{"formula": "CdGa₂SiO₆", "sg": "P-3m1, #164", "case": "neutral Ga vacancy (V_Ga), 40-atom simulation cell, with respect to the elemental phases", "xc": "MACE-MPA-0 (machine-learned potential)", "formation enthalpy [eV]": 7.41}
{"formula": "TaZn7", "sg": "Fm-3m", "case": "neutral Ta-on-Zn antisite (next to 12 Zn), 32-atom cell, Ta-rich", "xc": "SevenNet-l3i5 (machine-learned potential)", "formation enthalpy [eV]": -0.14}